1. BaNbP₂O₈ in P3̄m1, no. 164, substitutional Si on the P site (Si_P), 1 in 6: r2SCAN meta-GGA unit cell dimension a 5.254 Å, c-axis lattice parameter 7.448 Å, doped-site bond distance d_avg, averaged over the 4 nearest neighbours 1.618 Å, volume change per atom 0.434 %
2. Hf₄ZnInN₂ in P6̄m2, no. 187, neutral Hf-on-In antisite defect (Hf_In), 32-atom cell, from the pure elements: DFT (PBEsol) formation enthalpy 1.05 eV
3. Ga₄Al₄NP₇ in Cm, no. 8, neutral interstitial O (Oᵢ), 32-atom cell, from the pure elements: MACE-MPA-0 (machine-learned potential) formation enthalpy -2.29 eV
4. Sc2PdCu2 in I4/mmm: PET-OMat-S (machine-learned potential) (remark: without LO-TO splitting) top zone-centre optical mode 257 cm^-1
5. Rb₂CrH₅ in P4/mmm, no. 123, substitutional Ni on the Cr site (Ni_Cr), 1 in 4: vdW-DF2 (remark: not the ground state) substitutional energy 0.10 eV
6. Ta2ReS5Se in Cm, sheet, 2 layers: HISS+SOC theoretical electronic band gap 0.00 eV
7. Zr4MoIn3 in P4/mmm, neutral Mo interstitial, 32-atom cell, from the pure elements: PET-OMat-S (machine-learned potential) formation enthalpy 2.88 eV
8. NbW₃S₄Te₄ in Pm, no. 6, substitutional Se on the S site (Se_S) (site 2 of 4), 1 in 8: r²SCAN+D3(BJ) unit cell dimension a 5.870 Å, lattice constant b 3.397 Å, c-axis lattice parameter 13.54 Å, doped-site bond distance d_avg, averaged over the 3 nearest neighbours 2.581 Å, volume change per atom 1.012 %